Compound  Case  Method  Remark  C_Q (e²qQ/h) of ¹⁷O [MHz]
amorphous InGaZnO4 (cooled at 3 K/ps)  O atom (bonded to 3 In and 1 Zn at 1.98 to 2.19 Å), defect-free, quenched sample 7  r²SCAN with semicore states  such values missed their lab check; a learned potential made the glass  1.23